| Crystal | Space group | Functional | Result |
|---|---|---|---|
| Mg$_{2}$RhIrO$_{6}$ | R3 | DFT (r2SCAN) | shear modulus of elasticity 86.4 GPa; E 227 GPa; Poisson coefficient 0.32; density 7.06 g cm⁻³; modulus of hydrostatic compression 206 GPa; elastic anisotropy (universal index) 0.19 |
| Zn$_{3}$Sb$_{2}$ | P-42$_{1}$m | DFT (r2SCAN) | plasma energy 0.81 eV; Fermi-surface rms average of v$_{F}$ 3.53 ×10⁵ m/s; ρλ 273 ×10⁻¹⁶ Ω m²; ω$_{p}$,min 0.71 eV; maximum plasma energy ħω_p 0.86 eV; resistivity–mean free path product along the best axis 247 ×10⁻¹⁶ Ω m² |
| Co$_{2}$NiZnN | P4/mmm | DFT (r2SCAN) | imaginary part of the interband dielectric function at 0.5 eV 37; imaginary part of the interband dielectric function at 0.75 eV 32; imaginary part of the interband dielectric function at 1 eV 20; imaginary part of the interband dielectric function at 1.25 eV 18; imaginary part of the interband dielectric function at 1.5 eV 17; imaginary part of the interband dielectric function at 2 eV 19 |
| Hf2AuAl | P4/mmm | DFT (r2SCAN) | calculated band gap 0.00 eV |
| Ti3Ir2CuGaAl2 | Amm2 | DFT (r2SCAN) | logarithmic volume derivative of the magnetic moment 1.73; modulus of hydrostatic compression 177 GPa |
| Cs$_{3}$Mn$_{2}$O$_{4}$ | P2$_{1}$/c | r²SCAN+U shifted to the HSE06 gap | principal index of refraction at λ = 589 nm with vibration direction 27° from c 1.87; refractive index for 589 nm light polarised at an angle of 56° to the a-axis 1.88; refractive index along the b axis at 589 nm 1.99 |
| Mn$_{2}$O(PO$_{4}$) | C2/c | r²SCAN+U shifted to the HSE06 gap | n$_{∞}$ 2.05; high-frequency relative permittivity 4.20; real refractive index (589 nm) 2.71; long-wavelength birefringence 0.515; double refraction for 589 nm light 1.756; direct absorption onset at α = 1 μm⁻¹ 1.90 eV |
| TaV$_{2}$Mn$_{3}$ | P4/mmm | DFT (r2SCAN) | heat of formation -0.15 eV per atom |
| KSn$_{2}$(PO$_{4}$)$_{3}$ | R-3c | DFT (r2SCAN) | mean Bader atomic volume of potassium 20.4 Å3; mean Bader atomic volume of tin 9.4 Å3; mean Bader atomic volume of phosphorus 2.7 Å3; mean Bader atomic volume of oxygen 16.4 Å3 |
| Rb2CoF6 | Fm-3m | r²SCAN+U shifted to the HSE06 gap | n$_{∞}$ 1.57; high-frequency relative permittivity 2.45; real refractive index (589 nm) 1.59; Abbe number 29; direct absorption onset at α = 1 μm⁻¹ 4.08 eV; calculated onset–gap separation (E$_{onset}$ − E$_{gap}$) 0.11 eV |
| YNi2AsN | Cmcm | DFT (r2SCAN) | number of electrons in occupied 4d states per Y atom 1.7; normalized first moment of the occupied Y 4d projected density of states about E$_{F}$ -3.14 eV; number of electrons in occupied 3d states per Ni atom 8.8; normalized first moment of the occupied Ni 3d projected density of states about E$_{F}$ -2.32 eV; number of electrons in occupied 4s states per As atom 1.6; normalized first moment of the occupied As 4s projected density of states about E$_{F}$ -12.65 eV |
| Ce2PuI6 | C2/m | r²SCAN+rVV10 | heat of formation -1.48 eV per atom |